{"compound": "CsGeI2Br", "space_group": "Pmmm, no. 47", "system": "+2% [100] uniaxial strain, lateral dimensions fixed", "method": "PBE", "hole eff. mass (directional harmonic avg.) [mₑ]": 0.372, "elastic strain energy [meV/atom]": 1.261, "uniaxial stress σ (positive in tension) [GPa]": 0.529}
{"compound": "barium lead tin oxide (BaPbSn2O6)", "space_group": "Amm2, no. 38", "method": "PBEsol", "remark": "doubtful", "hole eff. mass (directional harmonic avg.) [mₑ]": 1.406}